compound	space group	functional	shear modulus (Hill average) [GPa]	Young's modulus (Hill average) [GPa]	elastic constant C11 [GPa]	elastic constant C12 [GPa]	elastic constant C13 [GPa]	elastic constant C33 [GPa]
Zr<sub>5</sub>Sn<sub>3</sub>	P6<sub>3</sub>/mcm	DFT (r2SCAN)	59.87	152.2	203.0	100.7	45.26	213.2